With PBEsol on HSE06 geometries, we obtain for an indium–vacancy defect pair (InZn–VZn) in wurtzite ZnO [P6_3mc] (charge 0, spin 1/2, about C1 symmetry, nucleus: Zn with 4 O at 1.96 to 1.98 Å, 4.8 Å from the atom with the most spin) a C_Q(⁶⁷Zn) of -1.62 MHz and an atomic spin population (Voronoi partitioning) of 0.004 electrons.
Calculations on an indium vacancy defect (VIn) in monoclinic InGaZnO4 [P2/m] (Ga and Zn ordered in rows, charge 0, spin 1/2, on the In site with 6 O at a mean 2.19 Å, about C1 symmetry, nucleus: Zn with 5 O at 1.92 to 2.22 Å, 2.99 Å from the atom with the most spin) with r²SCAN on HSE06 geometries (remark: the state is in doubt) yield a C_Q(⁶⁷Zn) of 22.5 MHz and an atomic spin population (Voronoi partitioning) of 0.003 electrons.